BaO3Rh in #194; TPSS; calculated bandgap 0.00 eV
MgZnV2O6 in Amm2, spins parallel; DFT-r2SCAN; average volume per atom 13.9 A^3/atom
BrC3N in #11, under an applied pressure of 2 GPa; PBEsol+D3 (remark: doubtful); directionally averaged hole effective mass (harmonic mean) 0.972 m₀
BaCrF6 in #166, collinear AFM, moments changing sign from one (10-10) plane to the next; DFT-HSE06; magnetic moment per atom 0.00 μB per atom